Ti3Mo2S2 (space group Imm2) by r2SCAN -> formation enthalpy -0.89 eV/atom
Li$_2$HgCdO$_2$BrCl (space group Pmma, #51) by PBE -> formation enthalpy -1.19 eV/atom
SrAlBO4 (space group P21/c) by r2SCAN -> formation enthalpy -3.08 eV/atom
CsAgTe (space group P63/mmc) by PBE -> formation enthalpy -0.68 eV/atom
ZrTlB (space group P$\bar{6}$m2, #187) by r2SCAN -> formation enthalpy -0.54 eV/atom
Be(BF$_4$)$_2$ (space group I4$_1$22, #98) by r2SCAN -> formation enthalpy -3.10 eV/atom
Cr$_2$NbVO$_8$ (space group Imm2, #44) by r2SCAN+U -> formation enthalpy -2.52 eV/atom
CdV$_2$O$_5$ (space group Pmmn, #59) by r2SCAN+rVV10 -> formation enthalpy -2.35 eV/atom
BaPt(CN)4 (space group P4/mmm) by r2SCAN -> formation enthalpy -0.27 eV/atom
Cs$_2$KSb (space group Cmcm, #63) by PBE -> formation enthalpy -0.31 eV/atom
La$_3$Ag$_3$Bi$_4$ (space group I$\bar{4}$3d, #220) by r2SCAN+rVV10 -> formation enthalpy -0.76 eV/atom
Ba2ThSnO6 (space group R-3), no spin by r2SCAN -> formation enthalpy -3.06 eV/atom
Ba$_2$NiTaO$_6$ (space group R3m, #160) by r2SCAN -> formation enthalpy -2.75 eV/atom
CsPbBiBr$_6$ (space group Pc, #7) by r2SCAN+rVV10 -> formation enthalpy -1.19 eV/atom
ThPdPb (space group P$\bar{6}$2m, #189) by r2SCAN -> formation enthalpy -0.66 eV/atom
NaBaMn$_2$O$_6$ (space group P6$_3$/mmc, #194) by r2SCAN+U -> formation enthalpy -2.02 eV/atom
Rb3Pt2Sc3S10 (space group Cm) by r2SCAN+rVV10 -> formation enthalpy -1.47 eV/atom
TiMoSn4 (space group I4/mcm) by r2SCAN -> formation enthalpy -0.10 eV/atom
Na2O2 (space group Immm) by r2SCAN -> formation enthalpy -1.19 eV/atom [experiment: Na2O2 (hexagonal, P-62m): formation enthalpy -513.2 kJ/mol (298 K)]
CaNi$_2$Al$_3$ (space group P6/mmm, #191) by r2SCAN -> formation enthalpy -0.48 eV/atom
La2MgZrO6 (space group C2/m) by r2SCAN -> formation enthalpy -3.59 eV/atom
V$_2$Ru$_3$Ge$_2$ (space group R3m, #160) by PBE -> formation enthalpy -0.33 eV/atom
CeTi$_4$Ru$_5$ (space group P4/m, #83) by r2SCAN -> formation enthalpy -0.62 eV/atom
Na3UF8 (space group I4/mmm) by r2SCAN+U -> formation enthalpy -3.43 eV/atom
BiCuS2 (space group Pnma) by r2SCAN+rVV10 -> formation enthalpy -0.37 eV/atom [experiment: formation enthalpy -138.2 kJ/mol (298 K, EMF)]
C4H2S4 (space group P1) by rev-vdW-DF2 -> formation enthalpy 0.21 eV/atom
CoNiAl$_2$ (space group P4/mmm, #123), spin polarization neglected by r2SCAN -> formation enthalpy -0.58 eV/atom
YMn2PO (space group Cmcm) by r2SCAN+rVV10 -> formation enthalpy -1.73 eV/atom
BiTe$_2$ (space group P4/nmm, #129) by PBE -> formation enthalpy -0.06 eV/atom
RbCuMnF$_6$ (space group I$\bar{4}$m2, #119) by r2SCAN+U -> formation enthalpy -2.55 eV/atom
CsTh$_2$Se$_6$ (space group Immm, #71) by r2SCAN+rVV10 -> formation enthalpy -1.71 eV/atom
Ru$_2$OsCu (space group P$\bar{6}$m2, #187) by r2SCAN -> formation enthalpy 0.04 eV/atom